Crystal, Symmetry, Case, Method, Calculated VBM–CBM gap [eV]
LiSc2NbO6, Pmn21, -, hybrid DFT (HSE06), 5.0
CaSiP2, #122, -, hybrid DFT (HSE06), 2.1
AlLiNa2F6, #148, -, DD-r²SCANH, 14.1
Rb2BaO4, #72, start: r²SCAN, GW (G0W0 from r²SCAN), 5.6
LiBaInSb2, I-4m2, -, hybrid DFT (HSE06), 0.5
Co4LaSi2B2, #81, -, DFT-PBE, 0.0
Yb3La2Br12, #147, -, DFT-PBE, 0.4
NaRbTe3, #36, -, hybrid DFT (HSE06), 1.4